According to an optimally tuned hybrid (PBE-based), rock-salt LiCl (Fm-3m) has a calculated excess of the least direct gap over the band gap, by the optimally tuned hybrid of 0.00 eV, a tuned share of exact exchange at short range of 47.4 % and a spread of the Wannier function that it's tuned on of 1.36 Å².

At the DFT (r2SCAN) level, In8Ir(PF6)7F6(112) (P-1, #2) shows a surface energy of 0.1 J/m2.